{"formula": "H2O2 adsorbed on Ir(111) precovered with 2.5 Me-amd per nm²", "case": "1.61 nm² cell, Me-amd: N,N'-dimethylacetamidinate", "xc": "optB88-vdW//rev-vdW-DF2", "remark": "the same calculation in rev-vdW-DF2 missed its lab check on clean surfaces", "adsorption energy (negative if bound) [eV]": -0.95}
{"formula": "Ru(dmpd)2 adsorbed on Ru(0001) precovered with 5.0 H per nm²", "case": "1.59 nm² cell, dmpd: 2,4-dimethylpentadienyl", "xc": "RPBE//rev-vdW-DF2", "remark": "the same calculation in rev-vdW-DF2 missed its lab check on clean surfaces; the search may have missed a lower arrangement of the layer", "adsorption energy (negative if bound) [eV]": 1.10, "change in adsorption energy from the clean surface (positive if weaker) [eV]": 0.14}
{"formula": "MoCl4 on Mo(321) with 7.2 preadsorbed CO per nm²", "case": "supercell area of 1.11 nm²", "xc": "RPBE//rev-vdW-DF2", "remark": "the same calculation in rev-vdW-DF2 missed its lab check on clean surfaces; the layer rearranges into a higher form than its reference, and a lower one may exist", "adsorption energy (negative if bound) [eV]": -1.17}
{"formula": "CO2 on aminated m-HfO2(001) with 3.8 nm⁻² of bridging NH2 and 3.8 nm⁻² of bridging OH", "case": "molecularly adsorbed at 0.95 per nm²", "xc": "r2SCAN+rVV10", "remark": "not checked against measurements; the surface is metastable, as it has a lower form; at best metastable, as a reacted form is lower in r2SCAN+rVV10", "adsorption energy (negative if bound) [eV]": -0.49}
{"formula": "N2 on GaN(0001) terminated by a 3:1 mix of OH and H2O on the top Ga atoms", "case": "molecularly adsorbed at 0.95 per nm²", "xc": "rev-vdW-DF2//r2SCAN+rVV10", "remark": "not checked against measurements; the slab has an unscreened polarization field; the surface is metastable, as it has a lower form", "adsorption energy (negative if bound) [eV]": -0.11}